Computed values

formula & case & method & remark & result \\
\hline
gas-phase ligand exchange Co(tmeda)Cl2 + SiH2I2 → Co(tmeda)ClI + SiH2ClI & tmeda: tetramethylethylenediamine & r2SCAN-D4//ωB97X-D3(BJ) & not checked against measurements & reaction enthalpy at 298 K -28.8 kJ/mol \\
the gas-phase ligand exchange Ni(acac)2 + SiH3N(CH3)2 → Ni(N(CH3)2)(acac) + SiH3OC(CH3)(CHC(CH3)(O)) & acac: acetylacetonate & r2SCAN-D4//ωB97X-D3(BJ) & not checked against measurements; a ground state's spin is unsure & reaction enthalpy at 298 K 105.4 kJ/mol \\
gas-phase reaction of Sb(N(CH$_{3}$)$_{2}$)3 with N$_{2}$H$_{4}$ to form Sb(N(CH$_{3}$)$_{2}$)2(NH$_{2}$NH) and HN(CH$_{3}$)$_{2}$ & - & PW6B95-D3(BJ)//ωB97X-D3(BJ) & - & reaction enthalpy at 298 K 2.8 kJ/mol \\
gas-phase protolysis Ru(CH3)Cp(CO)2 + HCOOH → Ru(HCOO)Cp(CO)2 + CH4 & - & PW6B95-D3(BJ)//ωB97X-D3(BJ) & the same calculation in ωB97M-V missed its lab check on transition metals' reaction enthalpies & reaction enthalpy at 298 K -61.9 kJ/mol \\
gas-phase reaction Mo(cyclo[CH2CHCHCHCHCHCH])(CO)2 + Si(OH)(OSiH3)3 → MoH(OSi(OSiH3)3)(cyclo[CH2CHCHCHCHCHCH])(CO)2 & second reactant: a molecular model of a lone silanol; surface modeled: silica & PBE0-D3(BJ)//ωB97X-D3(BJ) & not checked against measurements; the path may end in a higher isomer of the product & reaction enthalpy at 298 K -75.0 kJ/mol \\
ligand-exchange pathway from ScHBr$_{2}$ + AlH$_{3}$ to ScH$_{2}$Br + AlH$_{2}$Br in the gas phase & - & CCSD(T)//ωB97X-D3(BJ) & not checked against measurements & reaction enthalpy at 298 K 71.0 kJ/mol \\
ligand-exchange pathway from TaH$_{2}$Br$_{3}$ + SiH$_{4}$ to TaH$_{3}$Br$_{2}$ + SiH$_{3}$Br in the gas phase & - & PW6B95-D3(BJ)//ωB97X-D3(BJ) & not checked against measurements & reaction enthalpy at 298 K 77.2 kJ/mol \\
gas-phase reaction Al(CH$_{3}$)$_{2}$(OH) + H$_{2}$O → Al(CH$_{3}$)(OH)$_{2}$ + CH$_{4}$ & - & PW6B95-D3(BJ)//ωB97X-D3(BJ) & - & reaction enthalpy at 298 K -142.6 kJ/mol \\
ligand-exchange pathway from TaH$_{2}$I$_{3}$ + BH$_{3}$ to TaH$_{3}$I$_{2}$ + BH$_{2}$I in the gas phase & - & CCSD(T)//ωB97X-D3(BJ) & not checked against measurements & reaction enthalpy at 298 K 80.4 kJ/mol \\
the gas-phase silylation In(CH3)3 + Si2Cl6 → In(SiCl3)(CH3)2 + SiCl3CH3 & - & PBE0-D3(BJ)//ωB97X-D3(BJ) & not checked against measurements & reaction enthalpy at 298 K -79.1 kJ/mol \\
gas-phase silylation reaction Al(CH$_{3}$)$_{2}$Cl + Si$_{2}$Cl$_{6}$ → Al(SiCl$_{3}$)(CH$_{3}$)$_{2}$ + SiCl$_{4}$ & - & PBE0-D3(BJ)//ωB97X-D3(BJ) & not checked against measurements & reaction enthalpy at 298 K 67.6 kJ/mol \\
gas-phase silylation reaction Ti(N(CH$_{3}$)$_{2}$)4 + SiH$_{2}$Cl$_{2}$ → Ti(N(CH$_{3}$)$_{2}$)3(SiHCl$_{2}$) + HN(CH$_{3}$)$_{2}$ & - & ωB97M-V//ωB97X-D3(BJ) & not checked against measurements & reaction enthalpy at 298 K 53.7 kJ/mol; Gibbs energy of reaction at 100 °C and 1 bar 51.7 kJ/mol; Gibbs energy of reaction at 200 °C and 1 bar 51.2 kJ/mol; Gibbs energy of reaction at 300 °C and 1 bar 50.7 kJ/mol; Gibbs energy of reaction at 400 °C and 1 bar 50.2 kJ/mol \\